First-principles data

crystal, space group, system, functional, remark, result, observed
rhombohedral Mo₃S₃Br, R3̄, (101̄1) surface plane, r2SCAN+rVV10, -, E_vac − EF 5.22 eV, -
tetragonal PbTi₃O₇, I4̄m2, -, r2SCANh, -, calculated minimum direct energy gap 3.16 eV; bandgap calculated with spin–orbit coupling (SOC) 2.55 eV; calculated density 6.05 g/cm^3; energy relative to the most stable decomposition products 75 meV per atom, "PbTi3O7 (monoclinic, P21/m): density 5790 kg/m³"
orthorhombic TlBa₂PbO₆, Pmna, -, r2SCAN+rVV10, -, "plasma energy along the a direction 2.26 eV; plasma frequency for light polarized along b 2.35 eV; c-axis plasma frequency 2.30 eV; maximum directional plasma frequency ωp,max 2.35 eV", -
Hf5Al3N, P63/mcm, (10-10) surface, r2SCAN, -, E_vac − EF 4.64 eV, -
orthorhombic AuSi₂P₃, Cmc2₁, "gap: own, wavelength: 1310, thickness: 500", "r2SCAN with independent particles and HSEsol's gap, where absorption reaches 1 per μm", "by direct transitions alone, 0.33 eV above the indirect gap", E(α = 1 μm⁻¹) 1.73 eV, -
Sr2Ta2O7, Fd-3m, (211) surface, r2SCAN, -, ionisation energy 5.20 eV, -
RbK2Bi2InS6, P-3m1, -, HSE06, -, HSE06 maximum zone-center phonon frequency without the non-analytical term correction 281 cm-1; maximum IR mode intensity calculated with HSE06 2485 km/mol per formula unit; HSE06 total integrated infrared absorption intensity per unit volume 18.59 km/mol per Å³; fraction of the total IR intensity in the strongest line (HSE06) 42 %; wavenumber of the most intense infrared band calculated with HSE06 120 cm-1, -
monoclinic Sr₃Ir₂O₈, P2₁/m, (101̄) surface plane, r2SCAN, -, surface energy γ 0.68 J m⁻², -
tetragonal LiDy₂Si₂, P4/mbm, -, PBEsol, -, modulus of rigidity 48 GPa; modulus of elasticity in tension 118 GPa, -
triclinic Ag₉Si₂O₈(NO₃), P1, -, r2SCAN+rVV10, -, modulus of rigidity 14 GPa; modulus of elasticity in tension 41 GPa, -
monoclinic Pb₂SnGeTe₄, Cm, -, HSE06, -, calculated minimum direct energy gap 0.91 eV; calculated density 7.11 g/cm^3, -
SiTe2, P63/mmc, -, vdW-DF3-opt2, -, average volume per atom 26.2 Å3/atom, -
monoclinic BaSeF, C2/m, -, r2SCAN, -, calculated density 5.13 g/cm^3; energy relative to the most stable decomposition products 84 meV per atom; atomization energy per atom 4.63 eV/atom; N(EF) 0.09 per eV per atom, -
monoclinic CuAlSi₂P₄, Pc, -, HSE06, -, average volume per atom 18.6 Å3/atom, -
rhombohedral Ni₂IrSn₄, R3̄m, spin-orbit: if heavy, "the Boltzmann equation for a metal (on r2SCAN's electron-phonon coupling, with PBEsol's spin-orbit correction)", -, "intrinsic (phonon-limited) resistivity ρe-ph at T = 300 K (r²SCAN plus SOC correction, if any) 10.20 micro-ohm cm; electrical resistivity due to phonon scattering at 300 K along the least resistive direction 8.07 micro-ohm cm; electrical resistivity anisotropy ratio (max/min) 2.67; conduction-electron mean free path at 300 K calculated with r2SCAN plus any correction for spin-orbit interaction 13.1 nm; r2SCAN Drude scattering time τ of electrons at 300 K, including any SOC correction 16.0 fs; ρ(300 K) for 8 nm × 8 nm wire (r2SCAN, SOC-corrected where applicable) 19.7 micro-ohm cm", -
orthorhombic ZrWO₅, Pmmn, -, r2SCAN+U, -, average volume per atom 13.5 Å3/atom, -